m-ZrO2 (010) slab in vacuum (P21/c, 6 cation layers), O-to-N exchange at 3:2, 1× per face per 27 Å² cell by r2SCAN+rVV10 (remark: not checked against measurements) => polar displacement of the cations relative to the anions in the film's middle (in-plane magnitude) 0.064 Å, polar displacement of the cations relative to the anions in the film's middle (out-of-plane magnitude) 0.000 Å